compound, symmetry, case, theory, remark, result
Y₅Pd₂Te₂(1 0 0) slab, "Cmce, #64", -, RPBE, -, adsorption energy of OH by RPBE -2.11 eV
NiIrO₄(0 1 0) slab, "Cmmm, #65", -, RPBE, -, adsorption energy of OH by RPBE 1.54 eV
Nb₂O₂F₃(1 0 0) slab, "C2/c, #15", slab: large, RPBE, -, adsorption energy of OH by RPBE -0.75 eV; adsorption energy of H2O by RPBE -1.20 eV; adsorption energy of OH less that of H2O by RPBE 0.46 eV
YPt₂Si₂(0 0 1) slab, "P4/nmm, #129", slab: large, RPBE, -, adsorption energy of OH by RPBE -1.58 eV; adsorption energy of OOH by RPBE 2.58 eV; adsorption energy of OH less that of OOH by RPBE -4.164 eV
Ta₄C₃, "R3m, #160", -, RPBE, −1.46 eV on another face, adsorption energy of OH by RPBE -1.732 eV
Ni3(BO3)2, Pnnm, (011) surface, RPBE, -, adsorption energy of OH by RPBE 0.87 eV
PtSe₄(1 0 0) slab, "P2₁/c, #14", -, RPBE, -, adsorption energy of OH by RPBE 1.48 eV; adsorption energy of OOH by RPBE 4.83 eV; adsorption energy of OH less that of OOH by RPBE -3.345 eV
Sc₃Cu₂Ga(112̄0) slab, "P3̄m1, #164", -, RPBE, -, adsorption energy of OH by RPBE -2.20 eV; adsorption energy of Cl by RPBE -2.53 eV; adsorption energy of Cl less that of OH by RPBE -0.329 eV
Ca₂CdAs₂(0 1 0) slab, "Cm, #8", -, RPBE, -, adsorption energy of OH by RPBE -1.89 eV
Ta₃Si(1 1 0) slab, "P4₂/n, #86", slab: large, RPBE, -, adsorption energy of OH by RPBE -1.57 eV
TiAuGa₂(1 1 1) slab, "P4/mmm, #123", -, RPBE, -, adsorption energy of OH by RPBE -0.89 eV
TaNb₂B₄, "Immm, #71", -, RPBE, −0.91 eV on another face, adsorption energy of OH by RPBE -1.51 eV
YIr₄B₄(0 0 1) slab, "P4₂/nmc, #137", -, RPBE, -, adsorption energy of OH by RPBE -1.26 eV
tetragonal yttrium disilicide(1 0 5) slab, -, slab: large, RPBE, -, adsorption energy of OH by RPBE -0.59 eV
LiMgPdGa(1 1 0) slab, "F4̄3m, #216", slab: large, RPBE, -, adsorption energy of OH by RPBE -1.51 eV
TiGeSi(1 3 1) slab, "Cmcm, #63", slab: large, RPBE, -, adsorption energy of OH by RPBE -0.921 eV
Mg₆Ni₁₆Ge₇(1 1 0) slab, "Fm3̄m, #225", -, RPBE, -, adsorption energy of OH by RPBE -1.12 eV; adsorption energy of Cl by RPBE -1.67 eV; adsorption energy of Cl less that of OH by RPBE -0.548 eV
Nb₂Mo, "I4/mmm, #139", -, RPBE, −1.52 eV on another face, adsorption energy of OH by RPBE -1.28 eV